When aqueous [Zn(NH3)3(OH)]⁺ (tetrahedral, singlet) is calculated with B3LYP-D4/C-PCM with 12 explicit outer waters, the average bond distance between zinc and ammine nitrogen is 2.052 Å, the average Zn–OH bond length is 1.967 Å, the number of H-bonds donated by the solute to the outer waters is 8 and the number of hydrogen bonds donated to the solute by outer-shell water molecules is 2.